Calculated properties

When hexagonal Zr₆RuSi₂ in P-62m is calculated with PET-MAD-S 1.6 (machine-learned potential), the bulk modulus is 112 GPa.
We ran GGA-PBEsol on monoclinic Sr₂LaTaO₆ in C2/m and found that its bulk modulus is 134 GPa.
When orthorhombic NaLiAg₄Cl₆ in Cmmm is calculated with GGA-PBEsol, the bulk modulus is 48 GPa.
When rhombohedral CoNiCu₂ in R-3m is calculated with GGA-PBEsol, the bulk modulus is 200 GPa.
When orthorhombic B₂AlIn₅Sb₄As₄ in Imm2 is calculated with PET-OMat-S (machine-learned potential), the bulk modulus is 53 GPa.
When ScMo5 in C2/m is calculated with MACE-MPA-0 (machine-learned potential), the bulk modulus is 254 GPa.
We ran MACE-MPA-0 (machine-learned potential) on tetragonal LaScTiIr₂ in I-4m2 and found that its bulk modulus is 111 GPa.
We ran r²SCAN on monoclinic Ca₂ScAl₂Se₆ in C2 and found that its bulk modulus is 52 GPa.